Simulation summary

With TM, we obtain for orthorhombic LuYLa2O4Te2 [No. 38] (remark: doubtful: the cell isn't fully relaxed) an energy of mixing from LaYO2Te and LaLuO2Te in the I4mm structure of 4.105 meV/atom.